DFT results

1. C (Fd-3m), N on C's site next to a vacancy of C, in its lowest form at each charge: HSE charge-state +1 relaxation volume, Fermi level pinned to the valence band edge -0.4 Å^3, charge-state +1 relaxation volume, Fermi level pinned to the conduction band edge 0.4 Å^3, rate of change of the formation energy with equibiaxial tensile strain in (001), charge +1, Fermi level at the top of the valence band 21 meV/%, rate of change of the formation energy with uniaxial-stress tensile strain along [110], q = +1, Fermi energy at the valence band edge, lowest value over orientations -60 meV/%, max. dE_f/dε over orientations (uniaxial stress ∥ [110], tensile ε > 0, q = +1, EF = E_VBM) 81 meV/%
2. the gas-phase ion-pair formation e⁻ + GaMe(NMe2)2 → Ga(NMe2)2⁺ + CH3⁻ + e⁻: B2GP-PLYP-D3(BJ)//ωB97X-D3(BJ) (remark: not checked against measurements) thermodynamic energy threshold E_thr at 0 K 9.42 eV
3. amorphous In-Ga-Zn oxide (In:Ga:Zn = 3:1:2), O atom (bonded to 3 In and 1 Ga; to 2 In and 1 Zn without the defect; 3.95 Å from the defect) at interstitial H (charge -1; as a hydroxyl; nearest metals In at 2.6 Å, In at 2.7 Å, In at 3.0 Å, In at 3.0 Å and In at 3.1 Å): LAK on r²SCAN geometries (remark: such values missed their lab check; a learned potential made the glass; the structure isn't a minimum in HSE06; it may ionize in a larger cell; metals trap two of the electrons, and in HSE06 such forms are almost never as stable as charge +1; includes a lasting rearrangement of the glass) NQCC C_Q for ¹⁷O -2.86 MHz
4. gas-phase protolysis Ru(EtCp)(dmpd) + CH3OH → Ru(CH3O)(dmpd) + EtCpH, EtCpH: 1-ethylcyclopentadiene, dmpd: 2,4-dimethylpentadienyl: r²SCAN-D4//ωB97X-D3(BJ) (remark: the same calculation in ωB97M-V missed its lab check on transition metals' reaction enthalpies) ΔH_rxn at 298 K 186.4 kJ/mol
5. pristine Pt(111), reaction HfCl4 → HfCl3* + Cl* at a full inhibitor layer of acetic acid (bound by AcOH → C2H3O2* + ½ H2; 7.2 per nm²), less one molecule per cell,, 1.67 nm² supercell, gas pressure 10 Pa: transition-state theory on r²SCAN+rVV10 (remark: not checked against measurements; an inhibitor lifts off the surface, over an unknown barrier; includes a rearrangement of the surface; the inhibitors move aside, over an unknown barrier; the product can fall back, so it assumes a further step that takes 1 s; with estimated vibrations) log10 of the net turnover frequency in s⁻¹ at 150 °C, neglecting competing reactions 4.0, log10 of the net turnover frequency in s⁻¹ at 250 °C, neglecting competing reactions 1.8, log10 of the net turnover frequency in s⁻¹ at 350 °C, neglecting competing reactions -0.4
6. gas-phase reaction Te(SiMe3)2 + HF → Te(SiMe3)F + SiHMe3: ωB97M-V//PBE0-D3(BJ) (remark: not checked against measurements) enthalpy of reaction at 298 K 117.9 kJ/mol, ΔG (298 K, 1 bar) 106 kJ/mol, ΔG (500 K, 1 bar) 97 kJ/mol, ΔG (700 K, 1 bar) 89 kJ/mol
7. the gas-phase reaction CH3C(NH)NH2 → CH3CN + NH3: transition-state theory on r²SCAN-D4//PBE0-D3(BJ) with Lindemann falloff (remark: the same calculation in ωB97M-V missed its lab check on main-group rates) base-10 logarithm of the reaction rate constant in s⁻¹ at 300 °C in N2 at 100 Pa -10.9
8. net deposition reaction MoBr4 (g) + 4 SiH3CH3 (g) -> MoSi2 (s) + 2 SiBr2 (g) + 6 H2 (g) + 4 CH3 (g): RPBE//rev-vdW-DF2 (remark: this method missed its lab check, putting depositions too far uphill) ΔE_elec of reaction 7.57 eV, reaction free energy at 200 °C with each gas at 1 bar 2.70 eV, reaction free energy at 300 °C with each gas at 1 bar 1.84 eV, reaction free energy at 400 °C with each gas at 1 bar 0.96 eV
9. gaseous CHFI2, name: fluorodiiodomethane: PBE0-D3(BJ)//ωB97X-D3(BJ) ionization energy without geometry relaxation 9.25 eV
10. MoOI2 adsorbed on the Mo(321) surface: optB88-vdW//rev-vdW-DF2 (remark: the same calculation in rev-vdW-DF2 missed its lab check on binding energies; a bond is so stretched that an adsorbate may be little more than its pieces; some starts fell apart, so it may be short-lived) Gibbs free energy change on adsorption (harmonic) at 200 °C and 10 Pa -5.74 eV, Gibbs free energy change on adsorption (harmonic) at 300 °C and 10 Pa -5.44 eV, Gibbs free energy change on adsorption (harmonic) at 400 °C and 10 Pa -5.14 eV
11. CaRh2Ge2 (I4/mmm): r²SCAN + spin-orbit coupling (remark: not checked against measurements) SF, summed over both spins 16.6 Å⁻², Fermi velocity averaged over the Fermi surface 7.09 ×10⁵ m/s, g(EF), electronic density of states per atom at the Fermi level 0.273 states/(eV atom)
12. amorphous InGaZnO4 quenched at 270 K/ps, O atom (of a hydroxyl; neighbours Ga at 1.87 Å (which has 4 O), In at 2.26 Å (6 O); H at 0.983 Å; 0.98 Å from the defect) at interstitial H (charge +1; as a hydroxyl; nearest metals Ga at 2.4 Å, Ga at 2.6 Å, In at 2.7 Å, In at 2.8 Å and Ga at 2.9 Å): r²SCAN ΔSCF (remark: a learned potential made the glass; without the cell's charged background, about 0.2 eV higher per unit of positive charge) O 1s binding energy relative to the average for oxygen in the defect-free film 1.98 eV
13. the gas-phase dissociative electron attachment e⁻ + GaH2I → GaH2 + I⁻: r²SCAN-D4//ωB97X-D3(BJ) (remark: not checked against measurements) thermodynamic energy threshold E_thr at 0 K 0.27 eV
14. cubic AlRh (#221), randomly placed Al atoms on Rh sites, 2.8 defects per 100 lattice sites, i.e. 6% of the Rh sublattice, static lattice, directionally averaged: PBEsol + Kubo-Greenwood (remark: not checked against measurements) ρ_res 50.1 micro-ohm cm, residual resistivity per unit defect concentration 18 μΩ cm per % of sites
15. OH-covered a-SiO2 with 4.1 OH nm⁻², reaction O-SiH(NMe2)2* → O-SiH2(NMe2)* + MeN=CH2 (β-hydride elimination; following O-H* + SiH(NMe2)3 → O-SiH(NMe2)2* + HNMe2; the grafted Si is bonded to one O of the surface), in-plane supercell area 1.45 nm²: transition-state theory on ωB97M-V//r²SCAN+rVV10 (remark: not checked against measurements; one patch of a glass that a learned potential made) log10 k (k in s⁻¹) at 100 °C -29.7, log10 k (k in s⁻¹) at 200 °C -20.9, log10 k (k in s⁻¹) at 300 °C -15.1, log10 k (k in s⁻¹) at 400 °C -11.1
16. *CH2NH2 → *CH2NH + *H on the Co/Si-terminated CoSi(100) facet: RPBE//rev-vdW-DF2 reaction barrier measured from the adsorbed reactant 1.48 eV
17. Ir(CH2CCH2)* → Ir* + CH2CCH2* on the Si-terminated IrSi(011) surface (b < a < c): r²SCAN+rVV10//rev-vdW-DF2 (remark: this method puts whole depositions too far uphill) ΔrE for separately adsorbed species 0.51 eV
18. Br_Se in free-standing monolayer InSe: HSE stable charge state at midgap Fermi level 1 e, highest accessible stable charge state q 1 e, lower end of the range of stable charges -1 e
19. gaseous SF5Cl, name: chloropentafluorosulfur: ωB97X-D3(BJ) S–F interatomic distance (central atom to ligand) 1.579 Å, S–Cl interatomic distance 2.050 Å, Cl-S-F bond angle (min.) 91 °, maximum Cl-S-F angle 180 °, smallest fluorine–sulfur–fluorine angle 89 °, ∠(F–S–F)_max 179 °
20. In-doped wurtzite Al0.67Sc0.33N with In on 8.33% of cation sites, no applied stress, one quasirandom Al28Sc16In4N48 supercell, lowest-energy route found for polarity inversion of 48 f.u., path unconstrained: r²SCAN+rVV10 volume per cation site at the transition state 24.00 Å^3, axial ratio c/a of the saddle-point configuration 1.512, theoretical band gap (at the transition state) 3.10 eV
21. hexagonal V2CAs (#194), DFT-r2SCAN optimised crystal structure: HSE06 + Boltzmann transport with a constant mean free path (remark: the same calculation in r2SCAN missed its lab check) ordinary RH at 295 K (H ∥ a, low-field limit, negative if electron-like) -0.557 ×10⁻¹⁰ m³/C, 295 K low-field ordinary Hall coefficient (B along c, electrons negative, holes positive) -2.89 ×10⁻¹⁰ m³/C, directionally averaged low-field Hall coefficient R0 at T = 295 K -1.33 ×10⁻¹⁰ m³/C
22. pair of neutral Li and O atoms in vacuum, pair energy minus the sum of the isolated-atom energies, lowest state found: scalar-relativistic LDA (remark: not checked against measurements) energy relative to the separated atoms at R = 1.2 Å -2.165 eV, energy relative to the separated atoms at R = 1.3 Å -3.238 eV
23. unsupported 6-cation-layer (001) slab cleaved from ferroelectric o-HfO2 (Pca21), c polar, 52 Å² 1×2 cell, 2 × (OH⁻ on the P+ surface, H⁺ on the P− surface), 2 Sm replacing Hf in the outermost cation layer at P−, 1 oxygen vacancy per cell: r²SCAN on r²SCAN+rVV10 geometries (remark: not checked against measurements; sensitive to the arrangement of H) change in the vacuum level difference across the slab relative to the undoped slab (positively polarised face minus negatively polarised face) 0.27 eV
24. Al dopant on the Hf site at the 180° (100) domain wall in orthorhombic Pca2_1 Hf0.5Zr0.5O2, with the tetragonal pattern reversed and the polar layers in register, cations ordered in planes that alternate along c, charge -1, defect at (0, 0, 0) of the non-polar parent's cell, one defect per 51 Å² of wall: r²SCAN+rVV10 (remark: not checked against measurements; the wall slides freely from some places; the wall is held partway through a step, so it depends on the defects' spacing; uncorrected for its images' field, which can attract the wall) trapping energy of the defect at the domain wall, positive if attractive 0.271 eV